| Crystal | Case | Theory | Remark | a_iso(⁹¹Zr) [MHz] |
|---|---|---|---|---|
| m-ZrO₂ | strontium replacing zirconium complexed with tantalum replacing zirconium, charge 0, spin 1/2, about C1 symmetry, nucleus: Zr with 7 O at 1.98 to 2.47 Å, 2.1 Å from the atom with the most spin | r2SCAN on HSE06 geometries | this charge is never the stable one; the isotropic part is numerically unsure by about 3 MHz; the isotropic part lacks core polarization; in a test radical the isotropic part was over 25% off the all-electron value | 12.2 |